A Ga atom (bonded to 4 O; 3.81 Å from the defect) at interstitial H (charge +1; as a hydroxyl; nearest metals Ga at 2.5 Å, Ga at 2.6 Å, In at 2.8 Å, Ga at 2.8 Å and In at 2.9 Å) in non-crystalline In-Ga oxide of metal composition In:Ga = 1:5 was studied in DFT (r2SCAN) (remark: such values missed their lab check; a learned potential made the glass; the sign means little, as η is near 1), where its quadrupole coupling C_Q of ⁷¹Ga equals 16.0 MHz and its field-gradient asymmetry η equals 1.